titanium zinc oxide Ti2ZnO (#11), neutral V_Zn, 32 atoms per supercell, pure elements as reference
functional: r2SCAN
formation energy: 2.24 eV

magnesium iron carbide MgFe3C (#221), neutral V_Fe, 35 atoms per supercell, pure elements as reference
functional: PBEsol
formation energy: 1.33 eV

Hf3S2SeTe3 (#8), neutral V_Hf (next to 3 S, 2 Se and 1 Te), 27 atoms per supercell, pure elements as reference
functional: r2SCAN
remark: doubtful: it includes the strain energy of another functional's geometry
formation energy: 5.67 eV

intermetallic IrCoNi4Al6 (#107), neutral Ni_Al (next to 6 Al, 2 Co, 2 Ir and 4 Ni), 24 atoms per supercell, pure elements as reference
functional: HSE06
remark: doubtful: it includes the strain energy of another functional's geometry
formation energy: 1.82 eV

Al3AsIn4Sb6 (#1), neutral As_In (site 3 of 4), 28 atoms per supercell, pure elements as reference
functional: r2SCAN
formation energy: 1.68 eV

tantalum niobium vanadium carbide TaNb3V2C3 (#156), neutral v_C (next to 3 Ta and 3 V), 36 atoms per supercell, pure elements as reference
functional: MACE-MPA-0 (machine-learned potential)
formation energy: 2.57 eV

TiNiSi4 (C2/m), neutral Ni-on-Si antisite (next to 3 Si and 4 Ti), 36-atom cell, from the pure elements
functional: HSE06
remark: doubtful: it includes the strain energy of another functional's geometry
formation energy: 0.56 eV

intermetallic Ti2CoAl (#139), neutral Al_Co, 32 atoms per supercell, pure elements as reference
functional: r2SCAN
remark: doubtful: the cells may be in different spin or electronic states, so their differences needn't come from the stated change
formation energy: 0.70 eV

BaLi2MnO8V2 (#147), neutral Li_i, 42 atoms per supercell, pure elements as reference
functional: HSE06
formation energy: -0.29 eV

indium gallium selenide In7GaSe8 (#156), neutral V_In (site 7 of 7), 48 atoms per supercell, pure elements as reference
functional: rVV10
formation energy: 2.26 eV

intermetallic YZn2Ga2 (#129), neutral V_Ga (4-fold site), 30 atoms per supercell, pure elements as reference
functional: PBEsol
formation energy: 1.21 eV

intermetallic Ca2MgZn4Al3 (#115), neutral Zn_Al (5-fold site), 30 atoms per supercell, pure elements as reference
functional: PBEsol
formation energy: 0.06 eV

magnesium cadmium telluride Mg3Cd5Te8 (#6), neutral V_Mg (site 2 of 3), 32 atoms per supercell, pure elements as reference
functional: LDA
remark: doubtful: it includes the strain energy of another functional's geometry
formation energy: 3.85 eV

lanthanum thallium sulfide LaTl5S4 (#2), neutral O_i, 30 atoms per supercell, pure elements as reference
functional: LDA
remark: doubtful: it includes the strain energy of another functional's geometry
formation energy: -0.64 eV

intermetallic MgHfPtPd (#216), neutral Pt_Mg, 32 atoms per supercell, pure elements as reference
functional: HSE06
remark: doubtful: it includes the strain energy of another functional's geometry
formation energy: 0.04 eV

GeLa2NiO6 (#12), neutral Ni_La, 30 atoms per supercell, pure elements as reference
functional: LDA
remark: not the ground state; doubtful: it includes the strain energy of another functional's geometry
formation energy: 8.66 eV

YHf2Zr3N6 (P-1), neutral Zr vacancy (site 2 of 2), 36-atom cell, from the pure elements
functional: HSE06
remark: doubtful: it includes the strain energy of another functional's geometry
formation energy: 2.50 eV

intermetallic PtIn5 (#140), neutral V_Pt, in the platinum-rich limit, using a cell of 24 atoms
functional: HSE06
remark: doubtful: it includes the strain energy of another functional's geometry
formation energy: 2.28 eV

intermetallic TiNb2 (#139), neutral Nb_Ti, in the niobium-rich limit, using a cell of 27 atoms
functional: PBEsol
formation energy: -0.03 eV

Pt5S5Se4Te (#156), neutral Pt_Se (site 3 of 4), 45 atoms per supercell, pure elements as reference
functional: r²SCAN+D3(BJ)
formation energy: 0.99 eV

intermetallic Mg2La3Ga9 (#12), neutral Mg_Ga (3-fold site), 28 atoms per supercell, pure elements as reference
functional: r2SCAN
formation energy: 0.58 eV

WCrB (Immm), neutral Cr vacancy, 30-atom cell, from the pure elements
functional: PET-OMat-S (machine-learned potential)
formation energy: 2.57 eV

Se (#19), neutral V_Se (site 2 of 4), 32 atoms per supercell, pure elements as reference
functional: r²SCAN+rVV10
remark: doubtful: it includes the strain energy of another functional's geometry
formation energy: 0.20 eV

niobium tungsten titanium carbide Nb2WTiC4 (#160), neutral Ti_W, 32 atoms per supercell, pure elements as reference
functional: r2SCAN
formation energy: -2.79 eV